Computed values

an intermediate of the gas-phase ligand exchange Cu(acac)2 + SiCl4 → Cu(acac)Cl + SiCl3OC(CH3)(CHC(CH3)(O)), doublet, with both the old and the new bonds; acac: acetylacetonate by PW6B95-D3(BJ)//ωB97X-D3(BJ) (remark: not checked against measurements) → enthalpy change from the free reactants at 298 K 23.7 kJ/mol
entrance-channel complex of the gas-phase W(CH3O)Cl4 + CH3OH → W(CH3O)2Cl3 + HCl protolysis, calculated as a doublet by r2SCAN-D4//ωB97X-D3(BJ) (remark: not checked against measurements; strong spin-orbit coupling is left out) → enthalpy change from the free reactants at 298 K -87.0 kJ/mol
reactant complex of the gas-phase protolysis Ru(Me-amd)2(CO)2 + CH3CH(CH3)OH → Ru(CH3CH(CH3)O)(Me-amd)(CO)2 + HMe-amd, singlet; HMe-amd: N,N'-dimethylacetamidine, Me-amd: N,N'-dimethylacetamidinate by PW6B95-D3(BJ)//ωB97X-D3(BJ) (remark: not checked against measurements) → enthalpy change from the free reactants at 298 K -29.2 kJ/mol
product complex of the gas-phase protolysis NbCp(CO)4 + N2H4 → Nb(NH2NH)(CO)4 + CpH, spin-zero state by PBE0-D3(BJ)//ωB97X-D3(BJ) (remark: not checked against measurements) → enthalpy change from the free reactants at 298 K 119.1 kJ/mol
product complex of the gas-phase protolysis Ru(MeCp)2 + CH3OH → Ru(CH3O)(MeCp) + MeCpH, singlet; MeCpH: 1-methylcyclopentadiene by PBE0-D3(BJ)//ωB97X-D3(BJ) (remark: not checked against measurements) → enthalpy change from the free reactants at 298 K 133.6 kJ/mol
intermediate of the gas-phase ligand exchange Ga(CH3)3 + Al(N(CH3)2)3 → Ga(N(CH3)2)(CH3)2 + Al(N(CH3)2)2(CH3), singlet state, after bond formation but before bond cleavage by PBE0-D3(BJ)//ωB97X-D3(BJ) (remark: not checked against measurements) → enthalpy change from the free reactants at 298 K -110.8 kJ/mol
entrance-channel complex of the gas-phase Sc(OH)Cl2 + H2O → Sc(OH)2Cl + HCl protolysis, spin-zero state by r2SCAN-D4//ωB97X-D3(BJ) (remark: not checked against measurements) → enthalpy change from the free reactants at 298 K -111.1 kJ/mol
the reactant complex of the gas-phase ligand exchange WH3(O)F + BH3 → WH4(O) + BH2F, singlet by r2SCAN-D4//ωB97X-D3(BJ) (ωB97X-V for some structures) (remark: not checked against measurements) → enthalpy change from the free reactants at 298 K -141.3 kJ/mol
reactant complex of the gas-phase ligand exchange Cu(P(CH3)3)(acac) + SiH3N(CH3)2 → Cu(N(CH3)2)(P(CH3)3) + SiH3OC(CH3)(CHC(CH3)(O)), singlet; acac: acetylacetonate by r2SCAN-D4//ωB97X-D3(BJ) (remark: not checked against measurements) → enthalpy change from the free reactants at 298 K -45.8 kJ/mol
reactant complex of the gas-phase oxidative addition Rh(hfac)(CO) + N2H4 → Rh(hfac)(NH2)2(CO), singlet; hfac: hexafluoroacetylacetonate by PBE0-D3(BJ)//ωB97X-D3(BJ) (remark: not checked against measurements) → enthalpy change from the free reactants at 298 K -185.4 kJ/mol
product complex of the gas-phase abstraction Co(acac)2 + O → Co(CH3C(O)CHC(CH2)O)(acac) + OH, sextet; acac: acetylacetonate by PBE0-D3(BJ)//ωB97X-D3(BJ) (remark: not checked against measurements) → enthalpy change from the free reactants at 298 K -173.5 kJ/mol
prereaction complex for the ligand exchange MoO2Cl2(g) + Ga(CH3)3(g) → MoO2(CH3)Cl(g) + Ga(CH3)2Cl(g), spin-zero state by PBE0-D3(BJ)//ωB97X-D3(BJ) (remark: not checked against measurements) → enthalpy change from the free reactants at 298 K -25.4 kJ/mol
reactant complex of the gas-phase protolysis MoCp2Cl2 + HCOOH → Mo(HCOO)Cp2Cl + HCl, spin-zero state by ωB97M-V//ωB97X-D3(BJ) (remark: not checked against measurements) → enthalpy change from the free reactants at 298 K -55.1 kJ/mol
the reactant complex of the gas-phase ligand exchange SiH3N(CH3)2 + TiCl4 → SiH2ClN(CH3)2 + TiHCl3, singlet by PBE0-D3(BJ)//ωB97X-D3(BJ) (remark: not checked against measurements) → enthalpy change from the free reactants at 298 K -43.7 kJ/mol
an intermediate of the gas-phase ligand exchange Ta(N(CH3)2)5 + SiH2Cl2 → TaH(N(CH3)2)4 + SiHCl2N(CH3)2, singlet, with both the old and the new bonds by PBE0-D3(BJ)//ωB97X-D3(BJ) (remark: not checked against measurements) → enthalpy change from the free reactants at 298 K -30.4 kJ/mol
reactant complex of the gas-phase reaction Hf(CH3O)3Cp + SiH(OSiH3)3 → HfH(CH3O)3 + Si(OSiH3)3(cyclo[CHCHCHCHCH]), singlet; second reactant: a molecular model of a hydride; surface modeled: silica by PBE0-D3(BJ)//ωB97X-D3(BJ) (remark: not checked against measurements) → enthalpy change from the free reactants at 298 K -48.3 kJ/mol